Simulation summary

- 2H-WSe2 [P63/mmc], hydrogen–phosphorus complex (H_i–P_Se), 2H polytype, at the measured lattice, charge 0, atom: Se with 3 W at 2.52 to 2.53 Å, 4.5 Å from the defect: r²SCAN ground-state Bader charge of Se -0.55 e, change in Se Bader charge relative to the perfect crystal -0.01 e